Calculated properties

SG4 run on stannite-type Cu2ZnGeTe4 finished: softest optical mode frequency at q = 0 (negative if unstable) = 47.19 cm⁻¹
r2SCAN run on NbP in Pnma, lattice parameters set to WP values finished: softest optical mode frequency at q = 0 (negative if unstable) = 144.1 cm⁻¹
PBEsol run on VW2N3 in Cm finished: softest optical mode frequency at q = 0 (negative if unstable) = 154.7 cm⁻¹, electron-phonon coupling constant λ = 0.661, electronic mean free path ℓ at 300 K = 4.703 nm
PBEsol run on ordered Cd0.5Zn0.5Te in R3m, shear strain of +6.75% between the [1-100] and [0001] directions finished: softest optical mode frequency at q = 0 (negative if unstable) = 31.56 cm⁻¹